Computed values

[r2SCAN+rVV10] α-cristobalite SiO2(101) slab bearing 4.9 single silanols (≡Si-OH) per square nanometer of surface, band of the torsion of OH bonded to Ge (mixed with the torsion of OH bonded to Si; the lower in wavenumber of 2 such; one mode per cell) at the reacting site after the step Ge-O-H* + Hf(NMe2)4 → Ge-O-Hf(NMe2)3* + HNMe2 (earlier: GeCl4 binds at O-H and loses Cl as HCl, then H2O replaces the grafted group's Cl with OH, releasing HCl (three times)), cell covering 1.6 square nanometres (remark: such values missed their lab check in r2SCAN+rVV10; the product may have lower forms; less sure, as it couples to atoms that were held): harmonic normal-mode frequency = 544 1/cm, harmonic band position after H → D exchange = 403 1/cm